Computed values

1. nitrogen on the oxygen site with added hydrogen near the interface of a-HfO₂ on a-In₂O₃, 5.5 Å deep in a-In₂O₃, measured from interface 1: HISS (remark: one site in one model; one charge is only metastable; the passivant doesn't stay bonded at the defect; a nearby site is lower; a lower state of another sort isn't counted; includes a wider rearrangement of the stack; an unsure charge correction; the same calculation in HSE06 missed its lab check) (+6/+5) charge transition level above the a-In₂O₃ VBM 4.30 eV